Computed values

1. RuY (P63/mmc): r²SCAN EFG Vzz (Y) 6.93 ×10²¹ V/m², Y quadrupolar asymmetry parameter ηQ 0.00, EFG Vzz (Ru) 9.97 ×10²¹ V/m², Ru quadrupolar asymmetry parameter ηQ 0.00, absolute value of eQV_zz/h at the ruthenium nucleus 111 MHz, highest-frequency Ru NQR line 33.3 MHz
2. ZnBa2 (I4/mmm): r2SCAN+rVV10 EFG Vzz (Ba) 1.00 ×10²¹ V/m², Ba quadrupolar asymmetry parameter ηQ 0.00, absolute value of eQV_zz/h at the barium nucleus 5.72 MHz, highest-frequency Ba NQR line 2.86 MHz, EFG Vzz (Zn) 1.00 ×10²¹ V/m², Zn quadrupolar asymmetry parameter ηQ 0.00
3. Ba3AlO4F (Pnma): r²SCAN EFG Vzz (Al) -1.17 ×10²¹ V/m², Al quadrupolar asymmetry parameter ηQ 0.31, absolute value of eQV_zz/h at the aluminum nucleus 4.14 MHz, highest-frequency Al NQR line 1.22 MHz, EFG Vzz (F) -1.14 ×10²¹ V/m², F quadrupolar asymmetry parameter ηQ 0.99
4. Ti3NiZn2 (P4mm): r²SCAN EFG Vzz (Ni) -0.70 ×10²¹ V/m², Ni quadrupolar asymmetry parameter ηQ 0.00, absolute value of eQV_zz/h at the nickel nucleus 2.72 MHz, highest-frequency Ni NQR line 1.36 MHz
5. NaHgAuS2 (Pccm): r2SCAN+rVV10 EFG Vzz (Na) 0.28 ×10²¹ V/m², Na quadrupolar asymmetry parameter ηQ 0.82, absolute value of eQV_zz/h at the sodium nucleus 0.707 MHz, highest-frequency Na NQR line 0.391 MHz, EFG Vzz (S) -3.31 ×10²¹ V/m², S quadrupolar asymmetry parameter ηQ 0.77
6. FeMgBi2O6 (R3): r2SCAN+U EFG Vzz (Mg) 0.49 ×10²¹ V/m², Mg quadrupolar asymmetry parameter ηQ 0.14, absolute value of eQV_zz/h at the magnesium nucleus 2.35 MHz, highest-frequency Mg NQR line 0.702 MHz, EFG Vzz (Fe) 2.86 ×10²¹ V/m², Fe quadrupolar asymmetry parameter ηQ 0.22
7. Sn2Ga3FeSc3 (P-62m): r²SCAN EFG Vzz (Sc) -1.17 ×10²¹ V/m², Sc quadrupolar asymmetry parameter ηQ 0.58, absolute value of eQV_zz/h at the scandium nucleus 6.24 MHz, highest-frequency Sc NQR line 1.29 MHz, EFG Vzz (Fe) 1.63 ×10²¹ V/m², Fe quadrupolar asymmetry parameter ηQ 0.00
8. Ga3Pt4Sr2P (P-4m2): r²SCAN EFG Vzz (Sr) -0.80 ×10²¹ V/m², Sr quadrupolar asymmetry parameter ηQ 0.89, absolute value of eQV_zz/h at the strontium nucleus 5.90 MHz, highest-frequency Sr NQR line 0.918 MHz, EFG Vzz (P) -3.06 ×10²¹ V/m², P quadrupolar asymmetry parameter ηQ 0.00